Calculated properties

1. Nb2RuGa3 (P6_3/mmc, hexagonal): r2SCAN meta-GGA states at the Fermi level per eV per atom of its element (Nb 4d) 1.19, states at the Fermi level per eV per atom of its element (Ru 4d) 1.13, states at the Fermi level per eV per atom of its element (Ga 4s) 0.012, states at the Fermi level per eV per atom of its element (Ga 4p) 0.15
2. SrPb(OH)2Br2 (Cm, monoclinic): HSE06 hybrid DFT calculated band gap 4.2 eV
3. C6H9N3OS (P2_1/c, monoclinic): r²SCAN+rVV10 nearest neighbours (H–N) 1.02 Å, nearest neighbours (H–O) 1.04 Å, nearest neighbours (C–H) 1.09 Å, nearest neighbours (C–N) 1.16 Å, nearest neighbours (C–O) 1.31 Å, nearest neighbours (C–C) 1.40 Å
4. Pt3Ga2Sn (P21/m): r2SCAN meta-GGA colour CIELAB (L*) 76, colour CIELAB (a*) 1, colour CIELAB (b*) 1, colour CIELAB (C*) 1
5. Ag3In2Ga5 (C2/c, monoclinic): r2SCAN meta-GGA states at the Fermi level per eV per atom of its element (Ag 4d) 0.063, states at the Fermi level per eV per atom of its element (In 5s) 0.14, states at the Fermi level per eV per atom of its element (In 5p) 0.27, states at the Fermi level per eV per atom of its element (Ga 4s) 0.073, states at the Fermi level per eV per atom of its element (Ga 4p) 0.33
6. RhPt3Sb8 (R-3): r2SCAN meta-GGA electrons per atom (filled shells, Rh 4d) 8.4, band centre from the Fermi level (filled shells, Rh 4d) -2.49 eV, electrons per atom (filled shells, Pt 5d) 9.0, band centre from the Fermi level (filled shells, Pt 5d) -3.71 eV, electrons per atom (filled shells, Sb 5s) 1.7, band centre from the Fermi level (filled shells, Sb 5s) -9.20 eV
7. MgRhCuAu (Pmmm): r2SCAN meta-GGA elastic constant (C11) 152 GPa, elastic constant (C12) 136 GPa, elastic constant (C13) 130 GPa, elastic constant (C22) 201 GPa, elastic constant (C23) 114 GPa, elastic constant (C33) 204 GPa
8. YPd6Au6 (Immm, orthorhombic): r2SCAN meta-GGA mean Bader charge (Y) 1.99 e, mean Bader charge (Pd) -0.06 e, mean Bader charge (Au) -0.28 e
9. La3CoGa3Si2 (P-62m, hexagonal): r2SCAN meta-GGA net moment 0.0 μB per atom
10. Y3Ir2PdIn2Sn (Amm2): r2SCAN meta-GGA volume 21 Å³ per atom
11. Ba2ScF8 (C2/m, monoclinic): r2SCAN meta-GGA hole mass (along b) 12 m_e, hole mass (at 3° from the normal to the ab plane) 13 m_e, hole mass (at 3° from a) 25 m_e
12. Ba2InSn2 (C2/m): r2SCAN meta-GGA permittivity at 633 nm (ε1) 10, permittivity at 633 nm (ε2) 20